First-principles data

| Crystal | Symmetry | Method | Formation energy [eV/atom] |
|---|---|---|---|
| Ba2Sc4Os2SnGe | P4/nmm | DFT-PBEsol | -0.59 |
| WTa₄Si₃ | I4/mcm | DFT-r2SCAN | -0.56 |
| Sc₂AgNaO₄ | P-3m1 | r2SCAN+rVV10 | -2.86 |
| K2CuAs | Cmcm | r2SCAN+rVV10 | -0.45 |
| Hg4Cd30Te | P3 | r2SCAN+rVV10 | -0.01 |
| ThY₆CaON₇ | P4/mmm | r2SCAN+rVV10 | -2.14 |
| TiInYO₅ | Pnma | DFT-HSE06 | -2.87 |
| NiTi7V7O24(PO4) | P1 | DFT-HSE06 | -2.84 |
| Bi₃Ba₈AsSe₂ | P2₁/m | DFT-r2SCAN | -1.51 |
| Li₆O₂Te | Pbam | DFT-HSE06 | -1.59 |
| ZnGa3Ge2As3Te | P-3m1 | DFT-r2SCAN | -0.29 |
| Nb₄HfSi₂Sb | C2/m | DFT-r2SCAN | -0.67 |
| Pd₄Lu₃Li₃Te₁₄ | P3m1 | r2SCAN+rVV10 | -0.84 |
| ScGe₃ | Cmcm | DFT-r2SCAN | -0.38 |
| AlLiSi₂As₄ | Pna2₁ | DFT-r2SCAN | -0.36 |
| Nd2Ir2O7 | R-3 | DFT-r2SCAN | -2.12 |